| Crystal | Space group | System | Functional | Remark | Result |
|---|---|---|---|---|---|
| Ba$_2$Se$_4$Tc | I4/mmm | - | SevenNet-l3i5 (machine-learned potential) | doubtful: it relaxed to a cell whose proportions differ from the given one's by over 8%; without LO-TO splitting | ω$_{max}$(Γ) 169 cm^-1 |
| MnO$_8$V$_3$Zn$_2$ | R$\bar{3}$m | (0001)-plane biaxial strain: -1.5% | MACE-MPA-0 (machine-learned potential) | - | mean atomic volume 11.1 Å³ per atom |